Computed values

compound & symmetry & system & theory & remark & result \\
\hline
Ba3SnF2 & Cmcm & at 1 GPa & optPBE-vdW & - & 50th-percentile optical transition energy 1.908 eV \\
BiSbO4 & Cmmm & - & DD-r2SCANH & - & 50th-percentile optical transition energy 7.928 eV \\
chalcopyrite MgSiAs2 & I-42d & - & PBEsol & - & 50th-percentile optical transition energy 3.862 eV \\
CuSiPS & R3m & on the lattice of CuSiAsS & PBEsol & - & 50th-percentile optical transition energy 3.822 eV \\
CsICl$_{6}$ & #148 & - & r2SCAN & - & 50th-percentile optical transition energy 4.885 eV \\
chalcostibite CuSbS$_{2}$ & - & - & rev-vdW-DF2 & - & 50th-percentile optical transition energy 2.758 eV \\
Ga2Al4P5As & P3m1 & -4.5% biaxial strain in the (0001) plane & PBEsol & - & 50th-percentile optical transition energy 4.643 eV; energy relative to the unstrained structure 52.64 meV/atom; average of the two in-plane principal stresses (tension taken as positive) -9.482 GPa \\
Cu$_{2}$CdSiSe$_{2}$Te$_{2}$ & #5 & with the lattice vectors of Cu$_{2}$CdSiS$_{2}$Te$_{2}$ & PBEsol & - & 50th-percentile optical transition energy 3.723 eV \\
AgGaO2 & Pna21 & +1% biaxial strain in the (100) plane, other dimensions held & r2SCAN & - & 50th-percentile optical transition energy 6.569 eV; energy relative to the unstrained structure 2.075 meV/atom; average of the two in-plane principal stresses (tension taken as positive) 2.705 GPa \\
PbMg$_{2}$Cl$_{6}$ & #162 & +3.38% [1$\bar{1}$00]/[11$\bar{2}$0] shear strain & LAK & - & 50th-percentile optical transition energy 9.934 eV; energy relative to the unstrained structure 1.629 meV/atom; τ 0.610 GPa \\
OII-HfO$_{2}$ & - & - & BEEF-vdW & - & 50th-percentile optical transition energy 8.536 eV \\
AgGaSO & #5 & - & evGW@r2SCAN & doubtful: a label or description may not fit the structure that was computed & 50th-percentile optical transition energy 7.621 eV \\
Ag$_{2}$Li$_{2}$TiS$_{4}$ & #121 & - & r2SCAN & - & 50th-percentile optical transition energy 4.549 eV \\
HfSe$_{3}$ & #11 & (001) in-plane biaxial strain of -1% & r2SCAN+D3(BJ) & - & 50th-percentile optical transition energy 4.381 eV; energy relative to the unstrained structure 2.124 meV/atom; average of the two in-plane principal stresses (tension taken as positive) -1.437 GPa \\
SrCaSe$_{4}$ & #125 & with the lattice vectors of SrCaTe$_{4}$ & PBEsol & - & 50th-percentile optical transition energy 4.270 eV \\
N & #194 & 1 GPa & HSE06+BSE & - & 50th-percentile optical transition energy 12.48 eV \\
ZnSeO$_{4}$ & #88 & +0.75% uniaxial strain parallel to [100] & r2SCAN+D3(BJ) & - & 50th-percentile optical transition energy 9.750 eV \\
MgCdSe2 & Amm2 & -0.5% biaxial strain in the (100) plane & PBEsol & - & 50th-percentile optical transition energy 5.269 eV; energy relative to the unstrained structure 0.236 meV/atom; average of the two in-plane principal stresses (tension taken as positive) -0.170 GPa \\
CaMgGe & #189 & +2.4% uniaxial strain parallel to [0001] & SOGGA11 & - & 50th-percentile optical transition energy 2.202 eV; energy relative to the unstrained structure 3.018 meV/atom; uniaxial normal stress (compression negative) 1.852 GPa \\
AlGeP & P3m1 & - & OFR2 & - & 50th-percentile optical transition energy 4.229 eV \\
alpha-Ga$_{2}$O$_{3}$ & - & - & r2SCAN & - & 50th-percentile optical transition energy 10.64 eV \\
BeAg2F4 & I-42m & - & HSE06+BSE & - & 50th-percentile optical transition energy 8.248 eV \\
ZnIn$_{2}$SnSb$_{4}$ & #42 & - & r2SCAN & - & 50th-percentile optical transition energy 2.756 eV \\
Ba$_{3}$ZnSe$_{4}$ & #167 & +1.6% uniaxial strain parallel to [0001] & MS-B86bl & - & 50th-percentile optical transition energy 5.794 eV \\